Computed values

1. CH2OH adsorbed on Mo(321) precovered with 6.3 I per nm², 1.11 nm² cell: rev-vdW-DF2 (remark: this method missed its lab check on clean surfaces) formation energy relative to CH$_{4}$(g), H$_{2}$O(g) and H$_{2}$(g) 1.07 eV, adsorption energy relative to that on the clean surface (positive = destabilized) 0.77 eV
2. splitting of Ni(C$_{2}$H$_{5}$)Cl* into NiCl* and C$_{2}$H$_{5}$* on the NiAl(100) surface with aluminum as the outermost layer: RPBE//rev-vdW-DF2 (remark: this method puts whole depositions too far uphill) ΔE$_{r}$ (each adsorbed species calculated separately) -0.31 eV
3. elementary step SiH$_{4}$(ads) → SiH$_{3}$(ads) + H(ads) on CsCl-structured RuSi(110) terminated by both Ru and Si, at a trimethylenemethane precoverage of 2.1 nm⁻², 0.97 nm² cell, tmm: trimethylenemethane: harmonic transition-state theory on r²SCAN+rVV10//rev-vdW-DF2 (remark: the same calculation in rev-vdW-DF2 missed its lab check on clean surfaces' barriers) 300 °C reverse rate constant per site at unit coverages, log10(k/s⁻¹) 8.1, base-10 logarithm of the reaction probability per incident gas molecule at 300 °C, if not blocked by the layer 0.0
4. clean strained-Si (001) surface (2×1, +3.0% in-plane strain), neutral Te atom on Si's site, in-plane supercell area 2.51 nm²: r²SCAN+rVV10 (remark: this method missed its lab check; includes a rearrangement of the surface) E$_{seg}$(9→1), top layer, negative = favourable -3.00 eV, E$_{seg}$, 9th → 2nd layer (negative if favorable) -1.18 eV, energy of the atom in the fourth layer under a dimer row relative to the ninth layer -1.82 eV
5. amorphous indium gallium zinc oxide (In:Ga:Zn = 2:1:2 in atomic ratio) with interstitial oxygen, where the defect of charge 0 is a peroxide species, first O coordinated to Zn at 1.95 Å and In at 2.14 Å, second to In at 2.17 and 2.34 Å: HISS (remark: a learned potential made the glass; not checked against measurements, and a related check on crystals missed; a single hole may be bound too weakly; one site in one model) acceptor level (-1/0) below E$_{c}$ 0.54 eV
6. OH-terminated a-SiO$_{2}$, reconstructed, then dosed with HF at 0.7 nm⁻², recoil ejection of Si(OH)2 from the surface, surface-normal impulse toward the vacuum on all of Si(OH)$_{2}$, linked to the slab by 2 Si–O bonds, its Si located 2.52 Å below the uppermost atom, 1.45 nm² cell at 0 K: PBEsol on r²SCAN geometries (remark: not checked against measurements; a learned potential made the glass) neutral Si(OH)$_{2}$ removal energy at frozen geometry 11.00 eV
7. loss of one H atom from adsorbed Ir(CH$_{2}$CHCH$_{2}$)(CO)$_{3}$ to the Ir(100) surface, leaving Ir(CH$_{2}$CHCH)(CO)$_{3}$* and H*: harmonic transition-state theory on r²SCAN+rVV10//rev-vdW-DF2 (remark: the same calculation in rev-vdW-DF2 missed its lab check on barriers; it probably has a faster way to split) log₁₀ of the forward rate constant k$_{f}$ (s⁻¹) at 200 °C 10.2, log₁₀ of the forward rate constant k$_{f}$ (s⁻¹) at 300 °C 10.7, log₁₀ of the forward rate constant k$_{f}$ (s⁻¹) at 400 °C 11.0, 300 °C reverse rate constant per site at unit coverages, log10(k/s⁻¹) 4.1, log10 of the probability of reaction per surface impingement from the gas at 300 °C 0.0
8. H/Ge(111) at a coverage of one H on every top-layer Ge atom, etch step (*Ge)GeF3 → *GeF + GeF2(g) (GeF2 leaving), A$_{cell}$ = 1.25 nm²: r²SCAN+rVV10 (remark: its k-points omit Γ, so the gap may be too wide) computed electronic gap of the starting thin slab model, counting surface states 1.48 eV, computed band gap of the thin slab at the transition state, including surface states 1.21 eV, computed E$_{g}$ (thin slab with surface states, after the step, any gaseous product desorbed) 1.48 eV
9. MFM capacitor at V = 0 (film: Pca21 Hf$_{0.5}$Zr$_{0.5}$O$_{2}$ (001), both electrodes: Mo (110)), 8 cation planes thick, ordered alloy, bcc Mo strained to fit the film, abrupt single-domain model, polarization counted from cubic fluorite, with Y in place of all the outermost cations and 1/2 O removed for each outermost cation at its top interface, at the bottom electrode: PBEsol with a finer k-mesh on r²SCAN+rVV10 geometries (remark: the same calculation in r2SCAN+rVV10 missed its lab check; includes any change in the interface's bonding) electron barrier change ΔΦ$_{n}$ upon polarization switching (away from the electrode minus toward it) 0.07 eV
10. initially bare Pd(111), after adsorbing 7.6 F per nm², reaction 1/2 F2(g) → F(surface), 0.79 nm² cell: RPBE//r²SCAN+rVV10 (remark: r2SCAN+rVV10 missed its lab check; a rebuilt layer, which a real surface needn't reach; its electronic state is in doubt; r2SCAN+rVV10's magnetism here may be an artefact) mean energy change of the reaction on going from zero to this coverage -1.75 eV, incremental reaction energy, averaged from 5.1 per nm² up to this coverage -1.76 eV
11. SiHI$_{2}$ adsorbed on the mixed cobalt/silicon-terminated (100) face of CoSi already covered with 5.1 iodine atoms per square nanometer, slab cell with a surface area of 1.17 nm²: r²SCAN+rVV10//rev-vdW-DF2 (remark: the same calculation in rev-vdW-DF2 missed its lab check on clean surfaces; the layer rearranges into a higher form than its reference, and a lower one may exist; the search may have missed a lower arrangement of the layer; the slab's lower magnetic state isn't used) formation energy relative to HI(g), SiH$_{4}$(g) and H$_{2}$(g) -1.42 eV, adsorption energy relative to that on the clean surface (positive = destabilized) 2.71 eV
12. zinc-blende gallium(III) arsenide (F$\bar{4}$3m), substitutional beryllium impurity at the gallium site paired with a missing arsenic atom (BeGa–VAs), q = 0: r2SCAN (remark: the vacancy's electrons may be shared out unevenly) average Bader charge of 2 As atoms 4.3 Å from the defect center -0.66 e, average Bader charge of 3 Ga atoms 4.8 Å from the defect center 0.66 e